Computed values

Calculations on the reaction CH3* + H* → CH4(g) (recombinative desorption) at two neighbouring rebonded atoms at a step's foot (Si-CH3 and Si-H) on otherwise bare Si(001)-2×1 surface with rebonded SB-type steps (4.73 nm² cell) with transition-state theory on rev-vdW-DF2//r²SCAN+rVV10 (remark: r2SCAN+rVV10 missed its lab check on barriers; a structure isn't fully relaxed; its electronic state is in doubt; the steps were kept buckled, though a level form with spins is lower in some methods) yield a log10(k/s⁻¹) at 400 °C of -7.3, a log10(k/s⁻¹) at 600 °C of -2.6, a log10(k/s⁻¹) at 800 °C of 0.4 and a log10(k/s⁻¹) at 1000 °C of 2.5.

With transition-state theory on r²SCAN+rVV10, we obtain for the reaction Cl* + H* → HCl(g) (recombinative desorption; both atoms leave one Si atom) with both atoms from the first of two neighbouring top atoms that aren't dimerised (SiH-Cl and SiH-H) on silicon monolayer on germanium (001)-(2×1), hydrogen-passivated away from the reaction site (2.56 nm² cell) (remark: this method missed its lab check on barriers) a log10(k/s⁻¹) at 300 °C of -9.6, a log10(k/s⁻¹) at 400 °C of -6.1 and a log10(k/s⁻¹) at 500 °C of -3.5.

Calculations on the etch step (*O)2SiF2 + H2O(g) + H2O(g) → (*O)SiF2(OH) + *OH + H2O(g) (H2O breaking the Si-O back bond, with a second H2O as the proton's relay; once the site has reacted with 1 HF) on amorphous SiO$_{2}$ surface bearing 4.1 OH per square nanometer (at the Si that starts bonded to F at 1.57, F at 1.58, O at 1.60 and O at 1.61 Å, whose 1.61 Å bond breaks, 1.45 nm² cell) with transition-state theory on HSE06-D3(BJ)//r²SCAN+rVV10 with a CCSD(T) cluster correction (remark: r2SCAN+rVV10 missed its lab check on barriers; one patch of a glass that a learned potential made; one site of one small amorphous model; the surface is metastable, as it has a lower form) yield a decadic logarithm of the barrier-crossing rate constant in s⁻¹ from the adsorbed state at 25 °C of -7.5, a decadic logarithm of the barrier-crossing rate constant in s⁻¹ from the adsorbed state at 250 °C of 0.2 and a decadic logarithm of the barrier-crossing rate constant in s⁻¹ from the adsorbed state at 600 °C of 4.1.

With transition-state theory on r²SCAN+rVV10, we obtain for the etch step *OH + *OH → *O + H2O(g) (H2O forming from OH and a neighbouring OH; once the site has reacted with 2 HF) on bare amorphous HfO2 (1.19 nm² cell) (remark: not checked against measurements; one patch of a glass that a learned potential made; the initial surface may have a lower form; the products lie above the transition state) a log10(k/s⁻¹) for barrier crossing at 25 °C of -12.5, a log10(k/s⁻¹) for barrier crossing at 250 °C of -1.4 and a log10(k/s⁻¹) for barrier crossing at 600 °C of 4.5.

With transition-state theory on ωB97M-V//r²SCAN+rVV10, we obtain for the reaction O-H* + ZrCp(NMe2)3 → O-Zr(C5H5)(NMe2)2* + HNMe2 (first ligand exchange) on hydroxylated m-ZrO$_{2}$(001) with 7.5 bridging OH groups per nm² (1.07 nm² cell) (remark: r2SCAN+rVV10 missed its lab check on barriers) a log k (base 10, s⁻¹) referenced to the adsorbed state, T = 100 °C of 11.0, a log k (base 10, s⁻¹) referenced to the adsorbed state, T = 200 °C of 11.4, a log k (base 10, s⁻¹) referenced to the adsorbed state, T = 300 °C of 11.6 and a log k (base 10, s⁻¹) referenced to the adsorbed state, T = 400 °C of 11.8.

With transition-state theory on ωB97M-V//r²SCAN+rVV10, we obtain for the reaction N-H* + Si(OEt)4 → N-Si(OEt)3* + EtOH (first ligand exchange) on β-Si$_{3}$N$_{4}$(0001) surface with 6.0 NH$_{2}$/nm² and 6.0 NH/nm² (1.50 nm² cell) (remark: r2SCAN+rVV10 missed its lab check on barriers; a higher saddle may lie on the way) a log k (base 10, s⁻¹) referenced to the adsorbed state, T = 100 °C of -3.7, a log k (base 10, s⁻¹) referenced to the adsorbed state, T = 200 °C of -0.3, a log k (base 10, s⁻¹) referenced to the adsorbed state, T = 300 °C of 1.9 and a log k (base 10, s⁻¹) referenced to the adsorbed state, T = 400 °C of 3.5.

With transition-state theory on HSE06-D3(BJ)//r²SCAN+rVV10, we obtain for the reaction Cl* + H* → HCl(g) (recombinative desorption) at an atom of a step's edge and the lower terrace's nearest (C-Cl and Si-H) on stepped 4H-SiC(0001) surface with bilayer steps, H-terminated except at the reaction site (2.62 nm² cell) (remark: r2SCAN+rVV10 missed its lab check on barriers) a log10(k/s⁻¹) at 1100 °C of 4.5, a log10(k/s⁻¹) at 1350 °C of 6.0 and a log10(k/s⁻¹) at 1600 °C of 7.1.